HSE06 ΔSCF on r²SCAN geometries predicts that a defect pair of interstitial hydrogen and a sodium substitutional on strontium in tetragonal strontium titanate (I4/mcm, tetragonal) (charge 0, atom: Sr with 1 H at 2.54 Å and 12 O at 2.62 to 2.94 Å, 2.5 Å from the defect) (remark: such values missed their lab check, which had only other elements) has a Sr 3d core-electron binding energy shift (ΔCEBE) relative to the pristine lattice of 0.06 eV.